Calculated properties

tetragonal Cu₂GaInSe₄ [#82], ε = +4.5% along [001], all other strain components zero by GGA-PBEsol → average nearest-neighbor distance 2.466 angstrom, shortest In nearest-neighbour distance 2.640 angstrom, distance from In to its farthest first-shell neighbor 2.640 angstrom
GeSe2, sheet by GGA-PBE → average nearest-neighbor distance 2.409 angstrom, thickness t measured between outermost atomic centres 3.069 angstrom, cell parameter a 3.713 angstrom, avg. NN distance at the Se site (2 neighbors) 2.409 angstrom
O₂Ta, free-standing 2D crystal by GGA-PBEsol → average nearest-neighbor distance 2.070 angstrom, thickness t measured between outermost atomic centres 2.352 angstrom, cell parameter a 2.951 angstrom, avg. NN distance at the Ta site (6 neighbors) 2.070 angstrom
orthorhombic CGeSi₂ [#25], applied [100]–[001] shear of +6.75% by GGA-PBE → average nearest-neighbor distance 2.083 angstrom, shortest C nearest-neighbour distance 1.965 angstrom, distance from C to its farthest first-shell neighbor 2.106 angstrom